compound; system; functional; remark; stable charge across the gap of Si [e]
B_Si + H near the SiO2/Si(001) interface; 3.7 Å from interface 1 on the Si side; TASK; "one site in one model; shallow levels aren't counted"; 0.00